First-principles data

Within r2SCAN, the yttrium nickel ruthenium silicide Y2Ni3RuSi4 (space group P-4m2, #115) is found to have an ω_p of 3.88 eV, a Fermi velocity v_F (rms) of 5.25 ×10⁵ m/s, a ρ_0 × λ of 17.5 ×10⁻¹⁶ Ω m², a lowest plasma frequency ω_p of 2.12 eV, a maximum Drude plasma frequency of 4.52 eV and a ρλ product along the best axis of 13.1 ×10⁻¹⁶ Ω m².
the rhodium iridium selenide Rh2IrSe6 (space group C2/m, #12) was studied in r2SCAN, where its ω_p equals 1.93 eV, its Fermi velocity v_F (rms) equals 3.66 ×10⁵ m/s, its ρ_0 × λ equals 51.1 ×10⁻¹⁶ Ω m², its lowest plasma frequency ω_p equals 1.16 eV, its maximum Drude plasma frequency equals 2.36 eV and its ρλ product along the best axis equals 34.7 ×10⁻¹⁶ Ω m².
SrCaPd2 (space group Fm-3m) was studied in r2SCAN, where its ω_p equals 3.92 eV, its Fermi velocity v_F (rms) equals 6.36 ×10⁵ m/s and its ρ_0 × λ equals 23.1 ×10⁻¹⁶ Ω m².
Within r2SCAN, the titanium aluminum boride Ti2AlB2 (space group P4/mbm, #127) is found to have an ω_p of 2.91 eV, a Fermi velocity v_F (rms) of 3.47 ×10⁵ m/s, a ρ_0 × λ of 20.5 ×10⁻¹⁶ Ω m², a lowest plasma frequency ω_p of 2.20 eV, a maximum Drude plasma frequency of 3.97 eV and a ρλ product along the best axis of 10.5 ×10⁻¹⁶ Ω m².
intermetallic Ag3Al (space group Imm2, #44) was studied in r2SCAN, where its ω_p equals 7.43 eV, its Fermi velocity v_F (rms) equals 11.8 ×10⁵ m/s, its ρ_0 × λ equals 10.9 ×10⁻¹⁶ Ω m², its lowest plasma frequency ω_p equals 7.15 eV, its maximum Drude plasma frequency equals 7.79 eV and its ρλ product along the best axis equals 9.61 ×10⁻¹⁶ Ω m².
intermetallic V6MoAl (space group Amm2, #38) was studied in r2SCAN, where its ω_p equals 3.43 eV, its Fermi velocity v_F (rms) equals 2.30 ×10⁵ m/s, its ρ_0 × λ equals 11.0 ×10⁻¹⁶ Ω m², its lowest plasma frequency ω_p equals 2.70 eV, its maximum Drude plasma frequency equals 4.27 eV and its ρλ product along the best axis equals 7.21 ×10⁻¹⁶ Ω m².
Within r2SCAN, Ti2MnRh9 (space group P4/mmm) is found to have an ω_p of 3.87 eV, a Fermi velocity v_F (rms) of 2.98 ×10⁵ m/s, a ρ_0 × λ of 11.4 ×10⁻¹⁶ Ω m², a lowest plasma frequency ω_p of 3.84 eV, a maximum Drude plasma frequency of 3.89 eV and a ρλ product along the best axis of 11.3 ×10⁻¹⁶ Ω m².
Within r2SCAN, intermetallic Hf2AgAu3 (space group P4mm, #99) is found to have an ω_p of 2.67 eV, a Fermi velocity v_F (rms) of 4.34 ×10⁵ m/s, a ρ_0 × λ of 32.3 ×10⁻¹⁶ Ω m², a lowest plasma frequency ω_p of 1.86 eV, a maximum Drude plasma frequency of 2.99 eV and a ρλ product along the best axis of 26.4 ×10⁻¹⁶ Ω m².
Within r²SCAN+rVV10, the scandium tin telluride ScSnTe (space group P4/nmm, #129) is found to have an ω_p of 4.76 eV, a Fermi velocity v_F (rms) of 6.61 ×10⁵ m/s, a ρ_0 × λ of 16.4 ×10⁻¹⁶ Ω m², a lowest plasma frequency ω_p of 2.43 eV, a maximum Drude plasma frequency of 5.57 eV and a ρλ product along the best axis of 12.7 ×10⁻¹⁶ Ω m².
AgTeSe4 (space group P2/c, #13) was studied in r²SCAN+rVV10, where its ω_p equals 2.12 eV, its Fermi velocity v_F (rms) equals 3.69 ×10⁵ m/s, its ρ_0 × λ equals 43.2 ×10⁻¹⁶ Ω m², its lowest plasma frequency ω_p equals 1.53 eV, its maximum Drude plasma frequency equals 2.73 eV and its ρλ product along the best axis equals 26.8 ×10⁻¹⁶ Ω m².
Within r2SCAN, the calcium magnesium copper arsenide Ca2MgCu3As4 (space group P-4m2, #115) is found to have an ω_p of 4.55 eV, a Fermi velocity v_F (rms) of 10.6 ×10⁵ m/s, a ρ_0 × λ of 27.7 ×10⁻¹⁶ Ω m², a lowest plasma frequency ω_p of 0.50 eV, a maximum Drude plasma frequency of 5.57 eV and a ρλ product along the best axis of 18.6 ×10⁻¹⁶ Ω m².
Within r2SCAN, RhRuS4 (space group P21/c) is found to have an ω_p of 1.64 eV, a Fermi velocity v_F (rms) of 2.36 ×10⁵ m/s, a ρ_0 × λ of 47.3 ×10⁻¹⁶ Ω m², a lowest plasma frequency ω_p of 0.99 eV, a maximum Drude plasma frequency of 2.32 eV and a ρλ product along the best axis of 26.1 ×10⁻¹⁶ Ω m².
HfNiAu (space group Cmcm) was studied in r2SCAN, where its ω_p equals 4.31 eV, its Fermi velocity v_F (rms) equals 6.02 ×10⁵ m/s, its ρ_0 × λ equals 16.5 ×10⁻¹⁶ Ω m², its lowest plasma frequency ω_p equals 3.79 eV, its maximum Drude plasma frequency equals 4.60 eV and its ρλ product along the best axis equals 14.3 ×10⁻¹⁶ Ω m².
intermetallic Ba3Zn2In3 (space group C2/m, #12) was studied in r2SCAN, where its ω_p equals 3.04 eV, its Fermi velocity v_F (rms) equals 4.71 ×10⁵ m/s, its ρ_0 × λ equals 27.1 ×10⁻¹⁶ Ω m², its lowest plasma frequency ω_p equals 2.03 eV, its maximum Drude plasma frequency equals 3.94 eV and its ρλ product along the best axis equals 18.0 ×10⁻¹⁶ Ω m².
Within r2SCAN, intermetallic SrRhCu2 (space group R3m, #160) is found to have an ω_p of 4.61 eV, a Fermi velocity v_F (rms) of 6.06 ×10⁵ m/s, a ρ_0 × λ of 14.4 ×10⁻¹⁶ Ω m², a lowest plasma frequency ω_p of 2.98 eV, a maximum Drude plasma frequency of 5.23 eV and a ρλ product along the best axis of 10.9 ×10⁻¹⁶ Ω m².
PdSb3Se6 (space group P21/m, #11) was studied in r²SCAN+rVV10, where its ω_p equals 1.05 eV, its Fermi velocity v_F (rms) equals 2.19 ×10⁵ m/s, its ρ_0 × λ equals 112 ×10⁻¹⁶ Ω m², its lowest plasma frequency ω_p equals 0.32 eV, its maximum Drude plasma frequency equals 1.63 eV and its ρλ product along the best axis equals 49.0 ×10⁻¹⁶ Ω m².
Within r2SCAN, Ni4Cu5 (space group I4/mmm) is found to have an ω_p of 3.57 eV, a Fermi velocity v_F (rms) of 3.13 ×10⁵ m/s, a ρ_0 × λ of 13.9 ×10⁻¹⁶ Ω m², a lowest plasma frequency ω_p of 3.35 eV, a maximum Drude plasma frequency of 3.99 eV and a ρλ product along the best axis of 11.5 ×10⁻¹⁶ Ω m².
intermetallic Hf4NiRh (space group I422, #97) was studied in r2SCAN, where its ω_p equals 2.73 eV, its Fermi velocity v_F (rms) equals 1.98 ×10⁵ m/s, its ρ_0 × λ equals 14.3 ×10⁻¹⁶ Ω m², its lowest plasma frequency ω_p equals 2.67 eV, its maximum Drude plasma frequency equals 2.83 eV and its ρλ product along the best axis equals 13.6 ×10⁻¹⁶ Ω m².
the strontium nickel germanide Sr2Ni3Ge5 (space group Ibam, #72) was studied in r2SCAN, where its ω_p equals 3.51 eV, its Fermi velocity v_F (rms) equals 4.72 ×10⁵ m/s, its ρ_0 × λ equals 20.1 ×10⁻¹⁶ Ω m², its lowest plasma frequency ω_p equals 3.24 eV, its maximum Drude plasma frequency equals 3.67 eV and its ρλ product along the best axis equals 18.5 ×10⁻¹⁶ Ω m².
the calcium lanthanum platinum germanide CaLa2Pt4Ge3 (space group P-4m2, #115) was studied in r2SCAN, where its ω_p equals 3.62 eV, its Fermi velocity v_F (rms) equals 4.34 ×10⁵ m/s, its ρ_0 × λ equals 17.3 ×10⁻¹⁶ Ω m², its lowest plasma frequency ω_p equals 3.13 eV, its maximum Drude plasma frequency equals 3.84 eV and its ρλ product along the best axis equals 15.1 ×10⁻¹⁶ Ω m².
intermetallic VNi4Pd2 (space group P1, #1) was studied in r2SCAN, where its ω_p equals 2.12 eV, its Fermi velocity v_F (rms) equals 1.45 ×10⁵ m/s, its ρ_0 × λ equals 18.7 ×10⁻¹⁶ Ω m², its lowest plasma frequency ω_p equals 1.81 eV, its maximum Drude plasma frequency equals 2.52 eV and its ρλ product along the best axis equals 15.0 ×10⁻¹⁶ Ω m².
the cesium rubidium barium bromide Cs3Rb2BaBr6 (space group C2/m, #12) was studied in r²SCAN+rVV10, where its ω_p equals 1.85 eV, its Fermi velocity v_F (rms) equals 3.89 ×10⁵ m/s, its ρ_0 × λ equals 59.6 ×10⁻¹⁶ Ω m², its lowest plasma frequency ω_p equals 1.34 eV, its maximum Drude plasma frequency equals 2.20 eV and its ρλ product along the best axis equals 44.9 ×10⁻¹⁶ Ω m².
the yttrium palladium silicide Y5Pd4Si6 (space group Immm, #71) was studied in r2SCAN, where its ω_p equals 2.26 eV, its Fermi velocity v_F (rms) equals 3.69 ×10⁵ m/s, its ρ_0 × λ equals 40.5 ×10⁻¹⁶ Ω m², its lowest plasma frequency ω_p equals 1.51 eV, its maximum Drude plasma frequency equals 2.94 eV and its ρλ product along the best axis equals 28.4 ×10⁻¹⁶ Ω m².
Within r2SCAN, LaIrSiP (space group P4/nmm) is found to have an ω_p of 3.35 eV, a Fermi velocity v_F (rms) of 5.02 ×10⁵ m/s, a ρ_0 × λ of 22.4 ×10⁻¹⁶ Ω m², a lowest plasma frequency ω_p of 3.31 eV, a maximum Drude plasma frequency of 3.44 eV and a ρλ product along the best axis of 20.4 ×10⁻¹⁶ Ω m².
intermetallic La2MgCo2 (space group Immm, #71) was studied in r2SCAN, where its ω_p equals 2.04 eV, its Fermi velocity v_F (rms) equals 2.76 ×10⁵ m/s, its ρ_0 × λ equals 35.3 ×10⁻¹⁶ Ω m², its lowest plasma frequency ω_p equals 1.83 eV, its maximum Drude plasma frequency equals 2.36 eV and its ρλ product along the best axis equals 27.4 ×10⁻¹⁶ Ω m².
the nickel chromium selenide NiCrSe4 (space group P2/m, #10) was studied in r²SCAN+rVV10, where its ω_p equals 2.81 eV, its Fermi velocity v_F (rms) equals 3.89 ×10⁵ m/s, its ρ_0 × λ equals 26.8 ×10⁻¹⁶ Ω m², its lowest plasma frequency ω_p equals 2.06 eV, its maximum Drude plasma frequency equals 3.51 eV and its ρλ product along the best axis equals 17.2 ×10⁻¹⁶ Ω m².
Ag2PoSe3 (space group C2/c, #15) was studied in r²SCAN+rVV10, where its ω_p equals 1.57 eV, its Fermi velocity v_F (rms) equals 3.94 ×10⁵ m/s, its ρ_0 × λ equals 84.8 ×10⁻¹⁶ Ω m², its lowest plasma frequency ω_p equals 0.90 eV, its maximum Drude plasma frequency equals 1.92 eV and its ρλ product along the best axis equals 58.6 ×10⁻¹⁶ Ω m².
intermetallic LaMg2Ag2 (space group I4/mmm, #139) was studied in r2SCAN, where its ω_p equals 5.18 eV, its Fermi velocity v_F (rms) equals 5.82 ×10⁵ m/s, its ρ_0 × λ equals 11.2 ×10⁻¹⁶ Ω m², its lowest plasma frequency ω_p equals 5.06 eV, its maximum Drude plasma frequency equals 5.24 eV and its ρλ product along the best axis equals 10.8 ×10⁻¹⁶ Ω m².
Within r2SCAN, Pd6TeSe (space group Amm2, #38) is found to have an ω_p of 3.81 eV, a Fermi velocity v_F (rms) of 4.56 ×10⁵ m/s, a ρ_0 × λ of 16.1 ×10⁻¹⁶ Ω m², a lowest plasma frequency ω_p of 2.97 eV, a maximum Drude plasma frequency of 4.66 eV and a ρλ product along the best axis of 11.4 ×10⁻¹⁶ Ω m².
Within r2SCAN, the strontium magnesium palladium silicide SrMgPdSi2 (space group I-4m2, #119) is found to have an ω_p of 4.43 eV, a Fermi velocity v_F (rms) of 7.03 ×10⁵ m/s, a ρ_0 × λ of 18.3 ×10⁻¹⁶ Ω m², a lowest plasma frequency ω_p of 4.35 eV, a maximum Drude plasma frequency of 4.47 eV and a ρλ product along the best axis of 18.1 ×10⁻¹⁶ Ω m².
Within r2SCAN, intermetallic AuBi (space group Cmcm, #63) is found to have an ω_p of 7.59 eV, a Fermi velocity v_F (rms) of 11.3 ×10⁵ m/s, a ρ_0 × λ of 10.1 ×10⁻¹⁶ Ω m², a lowest plasma frequency ω_p of 6.87 eV, a maximum Drude plasma frequency of 8.07 eV and a ρλ product along the best axis of 9.17 ×10⁻¹⁶ Ω m².
Sc3Rh4 (space group R-3) was studied in r2SCAN, where its ω_p equals 2.80 eV, its Fermi velocity v_F (rms) equals 3.00 ×10⁵ m/s, its ρ_0 × λ equals 21.1 ×10⁻¹⁶ Ω m², its lowest plasma frequency ω_p equals 2.72 eV, its maximum Drude plasma frequency equals 2.94 eV and its ρλ product along the best axis equals 19.6 ×10⁻¹⁶ Ω m².